RPBE run on GaAlNSb [P6̄m2] finished: average Fermi velocity = 2.918 10⁵ m/s
DFT (PBE) run on ZrTe [Fm-3m] (remark: doubtful) finished: average Fermi velocity = 6.264 10⁵ m/s
DFT (PBE) run on RuCoNiAl [F-43m] finished: average Fermi velocity = 1.928 10⁵ m/s, maximum spin magnetic moment on a single atom = 1.102 μ_B, ħω_p (directional average) = 3.236 eV, directionally averaged resistivity–mean free path product = 11.67 10⁻¹⁶ Ω m²
DFT (PBEsol) run on NiCoO₂ [R3̄m] finished: average Fermi velocity = 2.169 10⁵ m/s